Relaxed structures from a DFT study of Mg on Al's site at the Sb core of the 30° Shockley partial in AlSb (F-43m)

They can include metastable forms and reference structures, such as a clean host or a free molecule. Learned potentials proposed many of the starting structures, and made any amorphous part.

The defect in the dipole's cell (Al287MgSb288, charge -2, net moment 1 μB), relaxed in r2SCAN:
576
Lattice="23.3494 -21.4254 1.0394 22.1577 21.4254 -0.9375 0 0 17.4789" pbc="T T T"
Sb 13.61 10.244 -0.4
Al 16.151 11.127 -0.262
Al 31.299 11.147 -0.324
Sb 18.734 6.683 -0.216
Sb 26.314 6.67 -0.179
Al 21.261 7.563 -0.178
Al 28.828 7.557 -0.236
Sb 21.232 10.236 -0.189
Sb 28.795 10.227 -0.238
Al 23.756 11.123 -0.181
Sb 16.18 13.809 -0.232
Al 18.719 14.695 -0.152
Al 26.277 14.689 -0.167
Al 26.387 3.999 -0.121
Sb 23.757 13.794 -0.138
Sb 18.781 17.371 -0.057
Sb 26.302 17.353 -0.078
Al 21.319 18.279 -0.025
Al 14.138 -3.175 0.26
Al 29.266 -3.118 0.251
Sb 31.911 -7.558 0.422
Sb 34.463 -3.906 0.416
Al 11.696 -6.888 0.471
Al 34.444 -6.611 0.523
Sb 11.72 -4.271 0.468
Sb 9.139 -7.627 0.656
Al 6.647 -3.14 0.783
Al 37.026 -3.064 0.913
Sb 6.749 -0.505 1.065
Al 4.316 0.44 1.077
Sb 44.85 -0.466 1.185
Al 42.368 0.449 1.243
Sb 37.195 -0.404 1.373
Sb 4.64 3.115 1.358
Al 7.227 3.973 1.502
Sb 7.247 6.671 1.522
Al 37.581 4.077 1.622
Sb 37.624 6.738 1.662
Al 9.794 7.545 1.708
Sb 12.445 3.052 1.841
Sb 35.072 3.257 1.812
Al 32.588 7.617 1.805
Sb 32.574 10.272 1.83
Al 12.344 11.175 1.759
Sb 10.519 -0.691 1.931
Al 14.959 3.996 1.945
Sb 14.916 6.68 1.865
Sb 30.095 6.677 1.94
Sb 17.432 10.246 1.935
Al 30.158 4.003 2.005
Sb 22.533 6.676 2.015
Al 17.448 7.567 1.955
Al 25.053 7.563 2.007
Sb 25.022 10.235 1.999
Al 19.964 11.13 1.994
Al 27.541 11.128 1.956
Sb 19.978 13.806 2.035
Sb 27.539 13.796 1.996
Sb 32.739 -0.452 2.119
Sb 20.085 3.117 2.058
Sb 27.652 3.107 2.069
Al 22.602 4.003 2.075
Al 22.506 14.699 2.056
Al 25.079 18.287 2.13
Sb 17.783 -0.454 2.231
Sb 25.299 -0.458 2.216
Al 12.881 0.401 2.175
Al 20.269 0.447 2.212
Al 27.808 0.435 2.179
Sb 22.554 17.373 2.151
Sb 20.395 -18.297 2.404
Al 22.92 -17.393 2.376
Al 22.991 -6.69 2.445
Sb 22.928 -4.015 2.366
Al 17.887 -3.127 2.372
Al 25.448 -3.129 2.376
Sb 22.994 -14.715 2.45
Al 17.977 -13.807 2.508
Al 25.526 -13.827 2.469
Sb 17.98 -11.136 2.53
Sb 25.548 -11.147 2.488
Al 28.082 -10.262 2.543
Al 20.497 -10.249 2.483
Sb 20.472 -7.576 2.458
Sb 28.072 -7.582 2.503
Al 15.433 -6.714 2.52
Sb 15.395 -4.043 2.451
Sb 30.562 -4.01 2.478
Al 33.089 -3.076 2.532
Al 30.605 -6.688 2.582
Al 10.447 -3.278 2.589
Al 35.054 0.718 2.62
Sb 33.168 -11.179 2.69
Al 12.952 -10.321 2.653
Sb 12.95 -7.676 2.661
Sb 35.715 -7.552 2.74
Al 7.89 -6.705 2.859
Sb 7.9 -4.047 2.938
Al 38.265 -6.699 2.982
Sb 38.323 -4.02 3.074
Al 40.887 -3.144 3.179
Sb 3.036 -0.457 3.243
Mg 8.296 0.333 3.341
Al 0.562 0.454 3.303
Sb 41.143 -0.475 3.418
Al 38.649 0.397 3.517
Sb 8.549 3.107 3.674
Sb 38.802 3.098 3.757
Sb 11.102 6.648 3.915
Al 36.37 7.617 3.866
Al 11.081 3.947 3.955
Al 33.87 4.181 4.007
Sb 33.832 6.819 3.998
Al 13.623 7.577 4.024
Sb 13.623 10.269 3.969
Al 31.313 11.144 4.034
Al 28.834 7.571 4.13
Sb 28.801 10.239 4.129
Al 16.16 11.148 4.109
Sb 16.179 13.83 4.142
Sb 16.272 3.117 4.165
Sb 31.426 3.108 4.177
Al 18.794 4.006 4.224
Al 26.385 3.999 4.247
Sb 18.732 6.682 4.155
Sb 26.321 6.673 4.19
Al 21.259 7.563 4.193
Sb 21.234 10.238 4.18
Al 23.759 11.127 4.187
Sb 23.764 13.799 4.228
Al 18.72 14.705 4.225
Al 26.284 14.698 4.194
Al 31.519 0.413 4.328
Sb 23.874 3.109 4.272
Sb 18.776 17.38 4.329
Sb 26.325 17.365 4.279
Sb 14.017 -0.471 4.445
Sb 21.528 -0.451 4.412
Sb 29.019 -0.46 4.408
Al 16.49 0.449 4.383
Al 24.032 0.438 4.393
Al 21.315 18.285 4.355
Al 21.655 -3.123 4.541
Sb 24.166 -18.293 4.552
Al 19.146 -17.402 4.606
Al 26.716 -17.402 4.575
Al 21.737 -13.826 4.643
Sb 24.26 -7.582 4.64
Al 19.206 -6.687 4.643
Sb 19.146 -4.015 4.569
Sb 26.729 -4.022 4.585
Al 14.112 -3.145 4.618
Al 29.254 -3.122 4.628
Sb 19.217 -14.721 4.677
Sb 26.788 -14.718 4.652
Al 29.335 -13.84 4.735
Sb 21.754 -11.147 4.666
Sb 29.363 -11.15 4.739
Al 24.279 -10.259 4.669
Al 16.721 -10.25 4.724
Sb 16.695 -7.581 4.706
Al 26.788 -6.697 4.672
Sb 14.214 -11.153 4.832
Sb 31.916 -7.558 4.79
Al 11.669 -6.76 4.827
Sb 11.648 -4.111 4.808
Sb 34.48 -3.906 4.781
Al 31.902 -10.255 4.851
Al 34.45 -6.613 4.89
Sb 9.148 -7.622 5.008
Al 6.668 -3.102 5.18
Al 35.11 0.719 5.235
Al 37.064 -3.1 5.263
Sb 6.686 -0.46 5.454
Al 4.266 0.46 5.458
Sb 44.829 -0.458 5.594
Sb 37.419 -0.474 5.724
Al 42.33 0.444 5.656
Sb 4.636 3.13 5.711
Al 7.226 3.998 5.794
Sb 7.246 6.687 5.895
Al 37.606 4.08 5.959
Sb 37.633 6.74 6.025
Sb 35.115 3.235 6.135
Al 9.799 7.547 6.063
Al 12.345 11.177 6.13
Sb 10.244 -0.593 6.232
Sb 12.434 3.068 6.192
Sb 14.914 6.681 6.234
Al 32.584 7.637 6.209
Sb 32.57 10.293 6.215
Al 14.95 3.996 6.315
Al 30.149 4.012 6.342
Sb 30.092 6.687 6.309
Al 17.446 7.567 6.325
Sb 17.434 10.246 6.302
Al 27.539 11.125 6.325
Sb 20.081 3.117 6.429
Sb 27.645 3.11 6.438
Al 22.6 4 6.447
Sb 22.532 6.674 6.384
Al 25.052 7.561 6.374
Sb 25.02 10.233 6.367
Al 19.967 11.129 6.363
Sb 19.986 13.804 6.403
Sb 27.533 13.792 6.361
Al 22.515 14.7 6.423
Sb 32.956 -0.392 6.472
Sb 22.572 17.374 6.517
Al 25.099 18.288 6.487
Sb 25.271 -0.461 6.605
Sb 17.744 -0.448 6.593
Al 12.635 0.4 6.563
Al 20.244 0.446 6.577
Al 27.769 0.437 6.579
Al 22.914 -17.396 6.746
Sb 22.924 -4.017 6.741
Al 17.867 -3.12 6.742
Al 25.443 -3.131 6.75
Sb 20.386 -18.299 6.779
Sb 22.994 -14.717 6.821
Al 25.527 -13.827 6.837
Sb 20.47 -7.575 6.831
Al 22.989 -6.691 6.818
Sb 15.368 -4.024 6.816
Sb 30.588 -3.989 6.843
Al 17.983 -13.802 6.874
Sb 17.982 -11.133 6.901
Sb 25.553 -11.145 6.857
Al 28.087 -10.256 6.91
Al 20.498 -10.248 6.855
Sb 28.083 -7.573 6.87
Al 15.42 -6.694 6.89
Al 30.618 -6.673 6.949
Al 33.12 -3.042 6.889
Al 12.936 -10.27 7.021
Sb 12.919 -7.61 7.016
Al 10.368 -3.117 6.963
Sb 33.169 -11.177 7.06
Sb 35.712 -7.55 7.114
Al 7.89 -6.738 7.214
Sb 7.903 -4.089 7.292
Al 38.26 -6.695 7.364
Sb 38.305 -4.014 7.473
Al 8.166 0.393 7.541
Al 40.866 -3.134 7.562
Sb 3.062 -0.458 7.642
Al 0.588 0.459 7.693
Sb 41.05 -0.457 7.833
Al 38.547 0.473 7.969
Sb 8.486 3.061 7.996
Sb 38.786 3.146 8.139
Al 36.367 7.614 8.226
Al 11.057 3.91 8.299
Al 33.868 4.059 8.349
Sb 11.072 6.62 8.282
Sb 13.614 10.251 8.339
Sb 33.856 6.728 8.353
Al 13.605 7.553 8.391
Al 31.304 11.16 8.409
Sb 16.262 3.115 8.533
Sb 31.391 3.135 8.534
Sb 18.73 6.681 8.525
Al 28.83 7.565 8.502
Sb 28.799 10.237 8.499
Al 16.155 11.131 8.477
Sb 16.183 13.813 8.508
Al 31.604 0.473 8.614
Sb 23.872 3.108 8.644
Al 18.787 4.004 8.594
Al 26.386 4.001 8.619
Sb 26.315 6.673 8.561
Al 21.258 7.564 8.563
Sb 21.236 10.24 8.551
Al 23.762 11.13 8.557
Sb 23.771 13.806 8.599
Al 18.723 14.697 8.589
Al 26.295 14.705 8.563
Sb 29.097 -0.451 8.741
Al 16.443 0.445 8.75
Sb 18.788 17.372 8.686
Sb 26.337 17.38 8.652
Al 21.328 18.279 8.718
Sb 13.95 -0.472 8.774
Sb 21.494 -0.454 8.785
Al 24.001 0.436 8.772
Sb 24.174 -18.288 8.919
Al 26.723 -17.395 8.929
Sb 19.131 -4.014 8.936
Al 21.643 -3.125 8.911
Al 19.148 -17.396 8.982
Sb 19.218 -14.717 9.047
Sb 26.79 -14.714 9.025
Al 21.739 -13.825 9.013
Sb 21.759 -11.147 9.035
Al 24.284 -10.258 9.038
Sb 24.268 -7.581 9.007
Al 19.196 -6.687 9.012
Al 26.796 -6.693 9.039
Sb 26.741 -4.017 8.951
Al 14.091 -3.138 8.997
Al 29.269 -3.118 8.99
Al 29.332 -13.826 9.099
Sb 29.361 -11.141 9.111
Al 16.712 -10.251 9.092
Sb 16.683 -7.58 9.072
Sb 14.199 -11.144 9.19
Al 31.903 -10.255 9.22
Sb 31.913 -7.558 9.162
Al 11.646 -6.712 9.201
Sb 11.603 -4.049 9.156
Sb 34.463 -3.907 9.156
Al 34.444 -6.612 9.264
Sb 9.139 -7.611 9.382
Al 6.706 -3.148 9.515
Al 37.024 -3.065 9.654
Sb 6.91 -0.469 9.75
Al 4.397 0.449 9.807
Sb 44.85 -0.467 9.955
Al 42.368 0.449 9.999
Sb 37.188 -0.405 10.112
Sb 4.634 3.127 10.077
Al 7.202 3.996 10.154
Sb 7.247 6.684 10.252
Al 37.581 4.076 10.358
Sb 37.625 6.737 10.392
Al 9.798 7.54 10.438
Sb 35.072 3.259 10.55
Al 32.591 7.624 10.542
Al 12.344 11.17 10.5
Sb 12.412 3.085 10.561
Sb 14.905 6.677 10.605
Sb 32.572 10.282 10.566
Al 14.948 3.994 10.684
Al 30.159 4.007 10.743
Sb 30.097 6.682 10.677
Al 17.441 7.563 10.696
Al 25.047 7.556 10.746
Sb 17.431 10.244 10.674
Sb 25.015 10.228 10.738
Al 19.965 11.129 10.733
Al 27.534 11.115 10.695
Sb 27.521 13.782 10.736
Sb 20.072 3.112 10.799
Sb 27.654 3.109 10.806
Al 22.593 3.996 10.816
Sb 22.526 6.669 10.755
Sb 19.985 13.807 10.775
Al 22.516 14.702 10.794
Sb 25.306 -0.46 10.949
Sb 32.738 -0.453 10.857
Al 12.711 0.448 10.937
Al 27.814 0.437 10.915
Sb 22.574 17.377 10.89
Al 25.106 18.287 10.864
Sb 17.695 -0.45 10.968
Al 20.208 0.441 10.95
Sb 20.398 -18.296 11.145
Al 22.924 -17.394 11.115
Sb 22.93 -4.018 11.102
Al 17.855 -3.121 11.111
Al 25.45 -3.13 11.114
Sb 22.995 -14.716 11.192
Al 17.978 -13.807 11.244
Al 25.526 -13.827 11.208
Sb 25.55 -11.148 11.229
Al 20.499 -10.251 11.22
Sb 20.474 -7.578 11.192
Sb 28.073 -7.582 11.243
Al 22.994 -6.692 11.182
Sb 15.354 -4.024 11.186
Sb 30.564 -4.011 11.218
Sb 17.982 -11.137 11.263
Al 28.083 -10.26 11.283
Al 15.412 -6.696 11.26
Al 30.606 -6.689 11.322
Al 33.089 -3.076 11.271
Sb 33.169 -11.183 11.431
Al 12.93 -10.256 11.381
Sb 12.902 -7.588 11.383
Al 10.379 -3.286 11.419
Al 35.05 0.72 11.358
Sb 35.715 -7.556 11.481
Sb 10.391 -0.659 11.474
Al 7.877 -6.764 11.595
Al 38.264 -6.702 11.722
Sb 7.873 -4.111 11.68
Sb 38.321 -4.023 11.814
Al 40.885 -3.146 11.918
Sb 3.118 -0.456 11.979
Al 0.615 0.451 12.045
Al 8.086 0.48 12.008
Sb 41.128 -0.477 12.16
Al 38.638 0.397 12.256
Sb 8.472 3.118 12.373
Sb 38.802 3.097 12.494
Al 36.368 7.619 12.587
Al 11.066 3.903 12.7
Al 33.869 4.183 12.745
Sb 11.071 6.613 12.662
Sb 33.83 6.821 12.735
Sb 13.611 10.246 12.711
Al 13.604 7.547 12.768
Al 16.15 11.134 12.848
Al 31.313 11.129 12.777
Sb 16.25 3.105 12.906
Sb 31.426 3.109 12.914
Sb 18.722 6.672 12.895
Sb 26.32 6.669 12.927
Al 21.252 7.557 12.933
Al 28.834 7.566 12.868
Sb 21.231 10.233 12.919
Sb 28.798 10.234 12.869
Al 23.757 11.124 12.928
Sb 16.175 13.819 12.881
Al 26.289 14.694 12.941
Sb 23.874 3.106 13.008
Al 18.782 3.995 12.965
Al 26.385 3.996 12.985
Sb 23.766 13.8 12.97
Al 18.717 14.699 12.962
Sb 26.33 17.369 13.031
Sb 21.529 -0.456 13.121
Sb 29.02 -0.46 13.145
Al 16.414 0.436 13.146
Al 24.033 0.436 13.118
Al 31.519 0.413 13.065
Sb 18.776 17.376 13.064
Al 21.317 18.282 13.088
Sb 13.888 -0.478 13.224
Sb 24.175 -18.294 13.291
Al 19.147 -17.402 13.346
Al 26.722 -17.403 13.311
Sb 19.143 -4.019 13.292
Sb 26.731 -4.024 13.323
Al 21.653 -3.127 13.272
Sb 19.217 -14.722 13.414
Sb 26.79 -14.721 13.393
Al 21.737 -13.827 13.382
Sb 21.755 -11.149 13.404
Al 24.28 -10.261 13.409
Sb 16.695 -7.585 13.428
Sb 24.262 -7.584 13.378
Al 19.206 -6.691 13.372
Al 26.789 -6.698 13.412
Al 14.093 -3.15 13.377
Al 29.255 -3.122 13.367
Al 29.334 -13.84 13.471
Sb 29.363 -11.151 13.48
Sb 14.211 -11.15 13.535
Al 16.721 -10.253 13.454
Sb 31.916 -7.561 13.531
Sb 34.479 -3.909 13.521
Al 31.903 -10.26 13.592
Al 11.649 -6.75 13.607
Al 34.449 -6.615 13.63
Sb 11.616 -4.082 13.63
Sb 9.139 -7.639 13.756
Al 6.697 -3.163 13.91
Al 37.061 -3.101 14.002
Al 35.103 0.72 13.973
Sb 6.855 -0.485 14.143
Al 4.368 0.449 14.193
Sb 44.831 -0.461 14.309
Al 42.331 0.446 14.384
Sb 37.41 -0.474 14.464
Sb 4.63 3.124 14.459
Al 7.196 3.998 14.569
Sb 7.245 6.684 14.631
Al 37.604 4.081 14.692
Sb 37.631 6.741 14.751
Al 9.797 7.537 14.818
Sb 35.113 3.235 14.873
Al 32.582 7.628 14.95
Al 12.342 11.17 14.871
Sb 12.396 3.033 14.957
Sb 14.897 6.657 14.979
Sb 30.09 6.682 15.048
Sb 17.426 10.234 15.042
Sb 32.569 10.282 14.959
Al 14.937 3.968 15.063
Al 30.148 4.008 15.081
Sb 22.531 6.671 15.122
Al 17.434 7.552 15.066
Al 25.051 7.556 15.112
Sb 25.015 10.226 15.107
Al 19.96 11.121 15.102
Al 27.534 11.111 15.067
Sb 19.98 13.797 15.141
Sb 27.521 13.776 15.112
Sb 32.952 -0.392 15.212
Sb 20.084 3.114 15.164
Sb 27.645 3.107 15.176
Al 22.602 3.998 15.183
Al 22.509 14.695 15.164
Al 25.088 18.283 15.238
Sb 17.784 -0.461 15.289
Sb 25.272 -0.463 15.333
Al 20.274 0.444 15.289
Al 27.77 0.435 15.314
Sb 22.562 17.369 15.253
Sb 20.39 -18.298 15.517
Al 22.921 -17.397 15.489
Sb 15.386 -4.046 15.544
Sb 22.925 -4.019 15.473
Al 17.881 -3.132 15.471
Al 25.443 -3.132 15.485
Al 12.662 0.394 15.468
Sb 22.994 -14.718 15.56
Al 17.982 -13.804 15.61
Al 25.527 -13.83 15.579
Sb 17.982 -11.135 15.633
Sb 25.552 -11.148 15.598
Al 20.498 -10.25 15.59
Sb 20.471 -7.577 15.563
Sb 28.082 -7.576 15.611
Al 15.433 -6.717 15.621
Al 22.989 -6.692 15.553
Sb 30.587 -3.989 15.582
Al 33.119 -3.041 15.629
Al 12.948 -10.32 15.741
Al 28.086 -10.259 15.652
Sb 12.947 -7.673 15.731
Al 30.617 -6.673 15.688
Sb 33.167 -11.186 15.803
Sb 35.711 -7.555 15.853
Al 10.385 -3.304 15.9
Al 7.879 -6.774 15.964
Al 38.258 -6.698 16.102
Sb 7.871 -4.125 16.066
Sb 38.303 -4.016 16.209
Al 40.864 -3.134 16.296
Sb 3.074 -0.461 16.341
Al 7.988 0.424 16.418
Al 0.597 0.456 16.393
Sb 10.398 -0.695 16.502
Sb 41.047 -0.456 16.561
Al 38.545 0.477 16.704
Sb 8.463 3.074 16.763
Sb 38.783 3.152 16.876
Sb 11.066 6.605 17.036
Al 36.372 7.594 16.962
Al 11.059 3.891 17.087
Al 33.866 4.053 17.09
Sb 33.856 6.722 17.095
Al 13.6 7.545 17.139
Sb 16.281 3.112 17.274
Sb 31.389 3.132 17.274
Al 18.8 4.009 17.331
Al 31.6 0.47 17.355
Sb 23.875 3.107 17.381
Sb 14.158 -0.496 17.52
Sb 21.512 -0.455 17.509
Sb 29.091 -0.452 17.482
Al 24.014 0.435 17.504
Al 16.597 0.452 17.476
Al 21.652 -3.126 17.645
Sb 24.177 -18.292 17.662
Al 19.146 -17.394 17.72
Al 26.728 -17.404 17.699
Sb 24.264 -7.579 17.746
Al 19.204 -6.693 17.747
Sb 19.145 -4.021 17.668
Sb 26.738 -4.016 17.69
Sb 19.215 -14.715 17.786
Sb 26.79 -14.721 17.764
Al 21.737 -13.824 17.752
Sb 21.756 -11.145 17.774
Sb 29.361 -11.149 17.85
Al 16.716 -10.263 17.828
Al 24.281 -10.257 17.777
Sb 16.694 -7.593 17.807
Al 26.793 -6.693 17.779
Al 29.333 -13.838 17.851
Sb 14.208 -11.172 17.921
Al 31.9 -10.256 17.961
